{"compound": "PbHg3Te4", "space_group": "I-42m", "method": "SCAN+rVV10", "formation energy [eV per atom]": -0.1}
{"compound": "Sr₃Mg₂Ag₂As₄", "space_group": "P3̄m1", "method": "DFT (r2SCAN)", "formation energy [eV per atom]": -1.0}
{"compound": "Pt2AgCu3Al2", "space_group": "R3m", "method": "SevenNet-l3i5 (machine-learned potential)", "formation energy [eV per atom]": -0.4}
{"compound": "Ag6Cu", "space_group": "R-3", "method": "r²SCAN+rVV10", "formation energy [eV per atom]": 0.1}
{"compound": "WP", "space_group": "P6₃/mmc", "method": "DFT (r2SCAN)", "formation energy [eV per atom]": 0.3}
{"compound": "AgAuAl", "space_group": "Amm2", "method": "DFT (r2SCAN)", "formation energy [eV per atom]": -0.2}
{"compound": "Ge13C3", "space_group": "R3m", "method": "DFT (PBEsol)", "formation energy [eV per atom]": 0.4}
{"compound": "PtAgBr6", "space_group": "C2/m", "method": "r²SCAN+D3(BJ)", "formation energy [eV per atom]": -0.5}
{"compound": "ordered Ga₀.₈Al₀.₂Sb", "space_group": "Cm", "method": "PET-MAD-S 1.6 (machine-learned potential)", "formation energy [eV per atom]": -0.2}
{"compound": "Au4Ga3Sb3", "space_group": "P3m1", "method": "DFT (r2SCAN)", "formation energy [eV per atom]": -0.1}
{"compound": "MoTi₂Se₃Te₃", "space_group": "P3m1", "method": "r²SCAN+rVV10", "formation energy [eV per atom]": -0.8}
{"compound": "RbAuS₂", "space_group": "Cmcm", "method": "DFT (r2SCAN)", "formation energy [eV per atom]": -0.7}
{"compound": "Co₂Te", "space_group": "Cmcm", "method": "DFT (LDA)", "remark": "doubtful: it includes the strain energy of another functional's geometry", "formation energy [eV per atom]": -0.1}
{"compound": "C₁₂H₁₄N₂O₂Se₄", "space_group": "P2₁/c", "method": "DFT (LDA)", "remark": "doubtful: it includes the strain energy of another functional's geometry", "formation energy [eV per atom]": -0.2}
{"compound": "Sc₄IrCu₃", "space_group": "I4/mmm", "system": "I4/mmm atomic arrangement with 42% mixed pairs", "method": "PET-MAD-S 1.6 (machine-learned potential)", "formation energy [eV per atom]": -0.5}
{"compound": "In₄Ga₄Se₇Te", "space_group": "P3m1", "method": "r²SCAN+D3(BJ)", "formation energy [eV per atom]": -0.6}